Computed values

[r2SCAN] BePbO₃ (space group #167): shear modulus = 71 GPa, Young's modulus = 186 GPa
[r2SCAN] KAgBi (space group P-6m2): shear modulus = 18 GPa, Young's modulus = 45 GPa
[r2SCAN] In₂RhLa (space group #63): shear modulus = 28 GPa, Young's modulus = 76 GPa
[r2SCAN] RbOH·H₂O (space group #36): shear modulus = 11 GPa, Young's modulus = 29 GPa
[r2SCAN] layered perovskite Ti₃La₂Na₂O₁₀: shear modulus = 70 GPa, Young's modulus = 181 GPa
[r2SCAN] CdScLu (space group #194): shear modulus = 39.6 GPa, Young's modulus = 98 GPa
[r2SCAN+U] TiFeSbO₆ (space group #102): shear modulus = 108.1 GPa, Young's modulus = 278 GPa
[r2SCAN] B2 ZrRu (space group Pm-3m): shear modulus = 89 GPa, Young's modulus = 231 GPa
[r2SCAN] Mg₂Ce₂Ba₂N₅ (space group #164): shear modulus = 56 GPa, Young's modulus = 143 GPa
[r2SCAN] TiHfS₂ (space group #187): shear modulus = 102 GPa, Young's modulus = 251 GPa
[PBE] TiTaVB6 (space group R3m): shear modulus = 238.4 GPa, Young's modulus = 557 GPa
[PBE] rock-salt ZrN (space group #225): shear modulus = 148 GPa, Young's modulus = 371 GPa [measured: shear modulus 160 GPa, Young's modulus 510 GPa (fcc)]
[r2SCAN] Ba2CeTaO6 (space group Fm-3m): shear modulus = 59 GPa, Young's modulus = 155 GPa
[r2SCAN] parkerite-type Bi₂Rh₃Se₂: shear modulus = 27 GPa, Young's modulus = 69 GPa
[r2SCAN] Mn₃Ca₂O₈ (space group #12): shear modulus = 64 GPa, Young's modulus = 167 GPa
[r2SCAN] Ir₂NiYSi₂ (space group #74): shear modulus = 103 GPa, Young's modulus = 265 GPa
[r2SCAN] AuCu₂Pd₂ (space group #129): shear modulus = 35 GPa, Young's modulus = 98 GPa
[r2SCAN] Zr3Co3Ge3H2 (space group P-62m): shear modulus = 97 GPa, Young's modulus = 245 GPa
[PBE] rock-salt NdN: shear modulus = 96.5 GPa, Young's modulus = 235 GPa
[r2SCAN+rVV10] Ba8PbGe3 (space group Pm): shear modulus = 12 GPa, Young's modulus = 32 GPa
[r2SCAN] InPtY (space group #189): shear modulus = 33 GPa, Young's modulus = 90 GPa
[r2SCAN] V₂TaC₂ (space group #194), treated as non-magnetic: shear modulus = 133 GPa, Young's modulus = 340 GPa
[PBE] In₃Mg (space group #221): shear modulus = 10 GPa, Young's modulus = 27 GPa
[r2SCAN] rock-salt LaAs (space group #225): shear modulus = 44 GPa, Young's modulus = 109 GPa
[r2SCAN+rVV10] BaPdSi2O6 (space group I4/mmm): shear modulus = 28.9 GPa, Young's modulus = 78.2 GPa
[r2SCAN] CaGeO3 perovskite (space group Pnma): shear modulus = 116 GPa, Young's modulus = 292 GPa [measured: shear modulus 109 GPa (perovskite, isotropic aggregate)]
[r2SCAN] AlZnPt₂ (space group #139): shear modulus = 79 GPa, Young's modulus = 211 GPa
[PBE] YPtGa (space group Pnma): shear modulus = 31.5 GPa, Young's modulus = 86 GPa
[r2SCAN+rVV10] Cs2AgCuF8 (space group Immm): shear modulus = 14 GPa, Young's modulus = 35 GPa
[r2SCAN] CuPtRhFe (space group #216): shear modulus = 80.8 GPa, Young's modulus = 216 GPa
[r2SCAN] In₅AgSe₈ (space group #111): shear modulus = 14 GPa, Young's modulus = 37 GPa
[r2SCAN+rVV10] AuSiAs (space group Cc): shear modulus = 36.2 GPa, Young's modulus = 94.9 GPa